First-principles data

Crystal	Space group	Case	Method	Remark	Result
Al2Ga6As7Sb	Pmm2, orthorhombic	neutral missing As atom (V_As) (site 2 of 4), 32 atoms per supercell	LDA	-	calculated HOMO-LUMO energy gap ΔEHL 0.000 eV
ZnCdS2	P3m1, trigonal	-	GW (G0W0@r2SCAN)	-	calculated VBM–CBM gap 2.69 eV
GaPtSi	P4/nmm, tetragonal	neutral Pt on the Si site (Pt_Si), 24 atoms per supercell	r2SCAN	-	density of states within about 0.4 eV of the Fermi energy 0.348 states/eV per atom
PbCl2	-	(001) film, thickness ≈ 9 Å, F substituted for the outermost Cl	LDA	-	conduction band minimum below the vacuum level 2.72 eV
PbAl2TiO6	C2/c	(001) surface, 8.3 Å film	PBEsol	-	calculated minimum direct band gap 2.244 eV
Al3Ga5Sb8	Cm, monoclinic	Ge incorporated on the Al sublattice (Ge_Al) (site 2 of 3), site fraction 1/6	MACE-MPA-0+D3(BJ) (machine-learned potential)	-	substitution energy 0.74 eV
TaO2	I4_1/a, tetragonal	vanadium incorporated on the Ta sublattice, site fraction 1/8	r2SCAN	doubtful: the moment doesn't fit the electron count, so bands are partly filled on this k-mesh	net spin magnetisation per cell 3.191 μ_B; maximum local spin moment 2.172 μ_B
Ga2Sr5Sb	Fmmm, orthorhombic	neutral missing Sr atom (V_Sr) (14-fold site), 32 atoms per supercell	r2SCAN	-	density of states within about 0.4 eV of the Fermi energy 0.791 states/eV per atom